Computed values

## the reaction HCHO* → CH2* + O* on Mo(110) precovered with 1.7 PhEt per nm², 1.75 nm² cell, PhEt: ethylbenzene
RPBE//rev-vdW-DF2 results
remark: the search may have missed a lower arrangement of the layer; any barrier to entering the layer is left out
transition-state level on the energy profile, with the gas-phase reactant as zero: -0.81 eV